Simulation summary

| formula | symmetry | system | method | remark | result | lab value |
|---|---|---|---|---|---|---|
| Pd₇In | I4/mmm, no. 139 | at 2.5 gigapascals | DFT (r2SCAN) | - | density of states N(E) averaged over approximately E_F ± 0.2 eV 1.170 states/eV per atom | - |
| Ca₂Cr₂N₃ | C2/m, no. 12 | - | DFT-LDA | - | density of states N(E) averaged over approximately E_F ± 0.2 eV 0.571 states/eV per atom | - |
| Pd5PbAs | P4/mmm | - | TM | - | density of states N(E) averaged over approximately E_F ± 0.2 eV 0.460 states/eV per atom | - |
| GaPd₆Te | P4/mmm, no. 123 | - | r²SCAN-L | - | density of states N(E) averaged over approximately E_F ± 0.2 eV 0.602 states/eV per atom | - |
| Ti2Tl3 | Fdd2 | +1.2% shear strain between [001] and [010] | DFT (r2SCAN) | - | density of states N(E) averaged over approximately E_F ± 0.2 eV 0.647 states/eV per atom; energy relative to the unstrained structure 0.325 meV/atom; shear stress 0.406 GPa | - |
| ZnRhSi₂ | P4/nmm, no. 129 | uniaxial [010] strain of +4.5% | hybrid DFT (HSE06) | - | density of states N(E) averaged over approximately E_F ± 0.2 eV 0.246 states/eV per atom; uniaxial stress σ (positive in tension) 2.769 GPa | - |
| Au7Ni3 | C2/m | - | DFT (PBEsol) | - | density of states N(E) averaged over approximately E_F ± 0.2 eV 0.773 states/eV per atom | - |
| MoTlF₆ | Fm3̄m, no. 225 | - | WC | - | density of states N(E) averaged over approximately E_F ± 0.2 eV 1.045 states/eV per atom; spin polarization P close to the Fermi level 100 %; largest single-site spin moment (m_max) 0.778 Bohr magnetons | - |
| cubic perovskite strontium ferrate(IV) | - | biaxial ε_∥ = -1%, (001) plane | hybrid DFT (HSE06) | - | density of states N(E) averaged over approximately E_F ± 0.2 eV 0.066 states/eV per atom; spin polarization P close to the Fermi level 100 %; largest single-site spin moment (m_max) 3.666 Bohr magnetons | unstrained SrFeO3 (perovskite, Pm-3m): ordered moment 2.7 μB (for Fe, 77 K, helical spin structure) |
| Co₃NiGe₄ | Pm, no. 6 | - | BEEF-vdW | - | density of states N(E) averaged over approximately E_F ± 0.2 eV 0.468 states/eV per atom | - |
| Ba₂AgAuIn | Imm2, no. 44 | uniaxial ε_[010] = +2.4%, ε_⊥ = 0 | vdW-DF2 | doubtful: it relaxed to a cell whose proportions differ from the given one's by over 8% | density of states N(E) averaged over approximately E_F ± 0.2 eV 0.782 states/eV per atom; energy relative to the unstrained structure 2.342 meV/atom; uniaxial stress σ (positive in tension) 0.972 GPa | - |
| Fe₂CoNiB₄ | Amm2, no. 38 | biaxial ε_∥ = +0.5%, (010) plane | DFT (PBEsol) | - | density of states N(E) averaged over approximately E_F ± 0.2 eV 0.387 states/eV per atom; spin polarization P close to the Fermi level -9.89 %; largest single-site spin moment (m_max) 0.688 Bohr magnetons; energy relative to the unstrained structure 0.578 meV/atom; ⟨σ_∥⟩ (tension positive) 2.303 GPa | - |
| TaNb₂Si₂ | P4/mbm, no. 127 | - | DFT-LDA | - | density of states N(E) averaged over approximately E_F ± 0.2 eV 0.624 states/eV per atom | - |
| RuNi3Ge2Si2 | Amm2 | - | MS2 | - | density of states N(E) averaged over approximately E_F ± 0.2 eV 0.187 states/eV per atom | - |
| Ni₃Au₂Zn₃ | P4̄m2, no. 115 | uniaxial ε_[001] = +1.5%, ε_⊥ = 0 | revTPSS | - | density of states N(E) averaged over approximately E_F ± 0.2 eV 0.393 states/eV per atom; energy relative to the unstrained structure -0.846 meV/atom; uniaxial stress σ (positive in tension) 3.337 GPa | - |
| CaYCo₂Si | Imm2, no. 44 | - | DFT-LDA | - | density of states N(E) averaged over approximately E_F ± 0.2 eV 0.663 states/eV per atom | - |